Computed values

compound	system	functional	Ti–C distance in the transition state, breaking bond [Å]	TS imaginary mode frequency with a frozen slab (absolute value) [cm^-1]	transition-state net Bader charge of the adsorbate [e]	ZPVE correction to the forward barrier height [eV]
Ti(CH3)Cl3* → TiCl3* + CH3* on C54-TiSi2(111) (Si-terminated) with 8.8 Si/nm² preadsorbed	A = 1.36 nm²	rev-vdW-DF2	2.27	62	-0.33	0.02